{"compound": "NH2/NH-terminated β-Si3N4(0001) (6.0 NH2/nm², 6.0 NH/nm²)", "system": "etch step (*N)2(*NH)Si(CH3) + HCl(g) → (*N)2(*NH)SiCl + CH4(g) (HCl replacing CH3), simulation cell of 1.50 nm²", "method": "transition-state theory on HSE06-D3(BJ)//r²SCAN+rVV10 with a ωB97M-V cluster correction", "remark": "r2SCAN+rVV10 missed its lab check on barriers; a higher saddle may lie on the way; a proton is already shared or passed in the adsorbed state; the saddle may be that of another motion; this method's largest rise lies between other states", "log10 of the elementary-step rate constant in s⁻¹ from the adsorbed state at T = 25 °C": -19.0, "log10 of the elementary-step rate constant in s⁻¹ from the adsorbed state at T = 250 °C": -4.7, "log10 of the elementary-step rate constant in s⁻¹ from the adsorbed state at T = 600 °C": 3.0}
{"compound": "amorphous SiO2 with 4.1 OH per nm²", "system": "reaction O-H* + O-Cu(hfac)* → (O)2Cu* + Hhfac (later ligand exchange; following O-H* + Cu(hfac)2 → O-Cu(hfac)* + Hhfac; the grafted Cu is bonded to one O and one OH of the surface), 1.45 nm² cell", "method": "transition-state theory on HSE06-D3(BJ)//r²SCAN+rVV10", "remark": "r2SCAN+rVV10 missed its lab check on barriers; a higher saddle may lie on the way; a lower path may exist; may be largely strain; one patch of a glass that a learned potential made; the products lie above the transition state", "log10 k (k in s⁻¹) at 100 °C": -5.8, "log10 k (k in s⁻¹) at 200 °C": -1.9, "log10 k (k in s⁻¹) at 300 °C": 0.7, "log10 k (k in s⁻¹) at 400 °C": 2.4}
{"compound": "otherwise H-covered Ge(001) with a (2×1) reconstruction", "system": "reaction BCl2* + H* → BCl* + HCl(g) (elimination from an adsorbed fragment; the group's Cl leaves with the other site's H, and its B atom bonds to that site) at the two atoms of one dimer (Ge-BCl2 and Ge-H), A = 2.56 nm² per surface cell", "method": "transition-state theory on rev-vdW-DF2//r²SCAN+rVV10", "remark": "not checked against measurements", "log10 k (k in s⁻¹) at 300 °C": -5.4, "log10 k (k in s⁻¹) at 400 °C": -2.5, "log10 k (k in s⁻¹) at 500 °C": -0.4}
{"compound": "otherwise clean silicon (001) surface with (2×1) terraces separated by rebonded SB steps", "system": "reaction CH3* + H* → CH4(g) (recombinative desorption) at the two atoms of the upper terrace's last dimer (Si-CH3 and Si-H), A = 4.73 nm² per surface cell", "method": "transition-state theory on HSE06-D3(BJ)//r²SCAN+rVV10", "remark": "r2SCAN+rVV10 missed its lab check on barriers; the steps were kept buckled, though a level form with spins is lower in some methods", "log10 k (k in s⁻¹) at 400 °C": -7.2, "log10 k (k in s⁻¹) at 600 °C": -2.5, "log10 k (k in s⁻¹) at 800 °C": 0.5, "log10 k (k in s⁻¹) at 1000 °C": 2.6}